Calculated properties

## MgZn2In2O6 (R3m), -1% biaxial strain in the (11-20) plane
r2SCAN results
remark: without LO-TO splitting
highest Γ-point phonon frequency: 716 cm⁻¹

## WC-type RuB, +1.2% biaxial strain in the (11-20) plane
r2SCAN results
perpendicular strain ε_⊥ along the (11-20) normal: -0.713 %

## CsRbCa2Sb2 (P4mm), on the lattice of CsRbCa2Bi2
PBEsol results
remark: without LO-TO splitting
highest Γ-point phonon frequency: 186 cm⁻¹

## Ga3Al2P3N2 (R3m)
PBEsol results
frequency of the lowest Γ-point optical mode (negative values denote imaginary frequencies): 58.46 cm⁻¹

## Mg2Cu6B (Fm-3m)
HSE06 results
heat of formation: 0.0 eV/atom

## Ca3S2Te (P-3m1), -0.75% biaxial strain in the (0001) plane
r2SCAN results
frequency of the lowest Γ-point optical mode (negative values denote imaginary frequencies): 96.79 cm⁻¹
lattice thermal conductivity at 300 K, averaged over x, y and z: 6.596 W m⁻¹ K⁻¹
basal-plane (⊥ c) lattice thermal conductivity at T = 300 K: 7.073 W m⁻¹ K⁻¹
c-axis phonon thermal conductivity κ_ph at T = 300 K: 5.642 W m⁻¹ K⁻¹
average κ_L at 300 K (isotopically pure): 6.824 W m⁻¹ K⁻¹

## Au3CuAg2 (C2/m)
HSE06 results
density of electronic states g(E) within roughly 0.2 eV on either side of the Fermi level: 0.210 states/eV per atom

## Mo2Co3Pt (P-6m2)
HSE12 results
density of electronic states g(E) within roughly 0.2 eV on either side of the Fermi level: 0.492 states/eV per atom
spin polarization around the Fermi energy: -18.73 %
largest on-site spin moment: 2.377 μB

## AgBO2 (C2/m)
r2SCANh results
calculated band-gap energy: 2.9 eV

## PbGe3 (R-3m)
MACE-MPA-0 (machine-learned potential) results
G_Hill: 17.07 GPa
Young's modulus E in the Hill approximation: 45.71 GPa
elastic modulus C11: 79.69 GPa
elastic modulus C12: 36.06 GPa
elastic modulus C13: 29.52 GPa
elastic modulus C33: 77.03 GPa

## Ru2PtAl3 (Cmmm), at 1.5 GPa
PET-OMAD-S (machine-learned potential) results
remark: without LO-TO splitting
highest Γ-point phonon frequency: 354 cm⁻¹

## Mo2AuC (P63/mmc)
HSE06 results
heat of formation: 0.1 eV/atom

## NbOsBi (F-43m), on the lattice of NbOsSb
r2SCAN results
remark: without LO-TO splitting
highest Γ-point phonon frequency: 202 cm⁻¹

## Hf3NbN4 (Pmmm)
PBEsol+DMFT results
largest lasting magnetic moment of any d shell in the paramagnetic regime: 0.103 μB
max. d-shell μ_inst: 1.611 μB
mass enhancement m*/m: 1.060

## HfMn3CuZn (R3m)
PBEsol results
density of electronic states g(E) within roughly 0.4 eV on either side of the Fermi level: 0.977 states/eV per atom
G_Hill: 82.34 GPa
Young's modulus E in the Hill approximation: 217.2 GPa
maximum zone-centre phonon frequency ω_max of the modelled cell: 353.3 cm⁻¹
ΔE_mix vs. F-43m HfCu4Zn and F-43m HfMn4Zn: 73.40 meV atom⁻¹
ν_VRH: 0.319

## Cr2AlB2 (Cmmm)
HSE06 results
density of electronic states g(E) within roughly 0.4 eV on either side of the Fermi level: 0.404 states/eV per atom
maximum zone-centre phonon frequency ω_max of the modelled cell: 890.9 cm⁻¹

## TaIrRhIn (I-4m2)
HSE06 results
calculated band-gap energy: 0.0 eV

## MgTaRh2 (P4/mmm)
PET-OMAD-S (machine-learned potential) results
elastic modulus C44: 89.15 GPa
ν_VRH: 0.299
longitudinal sound velocity v_l (polycrystalline): 4.433 km s⁻¹
transverse acoustic velocity v_T in polycrystalline form: 2.373 km s⁻¹
elastic-constant Debye temperature T_D: 318.1 K

## Na2AgAuSe2 (P-6m2)
LDA results
frequency of the lowest Γ-point optical mode (negative values denote imaginary frequencies): -53.34 cm⁻¹

## Pb5SSe3Te (I4mm), -2.25% uniaxial strain along [001]
HSE06 results
atomic volume: 30 Å3/atom

## AgTaWMo (Cmm2)
PBEsol results
heat of formation: 0.2 eV/atom

## HfW2O8 (P-3m1), -1.6% biaxial strain in the (0001) plane
HSE06+D3 results
unit-cell edge length a: 5.750 Å
c-axis lattice parameter: 6.367 Å
ρ_calc: 6.140 g/cm³
⟨d_NN⟩: 1.787 Å
minimum first-shell distance around W: 1.723 Å
maximum first-shell W–neighbour separation r_max: 1.788 Å

## beta-YAl3 (R-3m)
HISS results
remark: doubtful: it includes the strain energy of another functional's geometry
structural energy difference relative to the P63/mmc form: 4.48 meV atom⁻¹

## Ru2N (R-3m), at 8 GPa
r2SCAN results
unit-cell edge length a: 2.727 Å
c-axis lattice parameter: 15.01 Å
ρ_calc: 11.14 g/cm³
⟨d_NN⟩: 2.107 Å
average Ru-site bond length (3 nearest neighbors): 2.107 Å